DFT results

1. WTi₂Ge₆ (001) surface (No. 21), 20.1 Å film: DFT-PBEsol average DOS within approximately ±0.2 eV of the Fermi level 0.519 states/eV per atom
2. WC (001) surface (No. 63), 8.9 Å film: DFT (r2SCAN) average DOS within approximately ±0.2 eV of the Fermi level 0.527 states/eV per atom
3. In₂Ni₃Sb₂ (001) surface (No. 12), 5.0 Å film: DFT (r2SCAN) average DOS within approximately ±0.2 eV of the Fermi level 0.593 states/eV per atom
4. rock-salt VC (Fm-3m), (001) surface, 22.6 Å film: DFT (r2SCAN) average DOS within approximately ±0.2 eV of the Fermi level 0.547 states/eV per atom
5. Ga₃NSb₂ (No. 119): DFT-PBEsol average DOS within approximately ±0.2 eV of the Fermi level 0.317 states/eV per atom
6. VTa₂C₃ (No. 71): DFT (LDA) average DOS within approximately ±0.2 eV of the Fermi level 0.416 states/eV per atom
7. SnNiAg₂ (No. 129): DFT-PBEsol average DOS within approximately ±0.2 eV of the Fermi level 0.440 states/eV per atom
8. ordered W₀.₅Mo₀.₅Te₂ (No. 6), isolated sheet, 1 layer: DFT-PBEsol average DOS within approximately ±0.2 eV of the Fermi level 0.184 states/eV per atom
9. LiRh2As (Fm-3m): r2SCAN+rVV10 average DOS within approximately ±0.2 eV of the Fermi level 0.509 states/eV per atom, mean Fermi velocity ⟨v_F⟩ 3.035 10⁵ m/s
10. fluorite-type LuH₂ (111) surface (No. 225), 8.7 Å film: DFT-PBE average DOS within approximately ±0.2 eV of the Fermi level 0.140 states/eV per atom
11. Rh, (0001)-cut slab, about 11 Å thick, with Pd for the outermost Rh: DFT (LDA) average DOS within approximately ±0.2 eV of the Fermi level 1.933 states/eV per atom
12. Ag2In (R-3m), (11-20) surface, 7.8 Å film: PW91 average DOS within approximately ±0.2 eV of the Fermi level 0.331 states/eV per atom
13. W2MoSi6 (Fmmm), (001) surface, 6.8 Å film: DFT-PBEsol average DOS within approximately ±0.2 eV of the Fermi level 0.691 states/eV per atom
14. FeCo (010) surface (No. 65), 11.9 Å film: DFT-PBE average DOS within approximately ±0.2 eV of the Fermi level 0.932 states/eV per atom, degree of spin polarisation around E_F -59.64 %, highest spin moment of any atom 2.808 μB
15. WMo3N4 (P-6m2): DFT-PBEsol average DOS within approximately ±0.2 eV of the Fermi level 0.355 states/eV per atom, isotropic shear modulus μ (Hill approximation) 240.9 GPa, VRH Young's modulus 599.5 GPa, C11 674.9 GPa, C12 229.8 GPa, C13 227.4 GPa
16. HfVS4 (C2/m): DFT-PBE average DOS within approximately ±0.2 eV of the Fermi level 0.445 states/eV per atom, degree of spin polarisation around E_F 89.03 %, highest spin moment of any atom 1.276 μB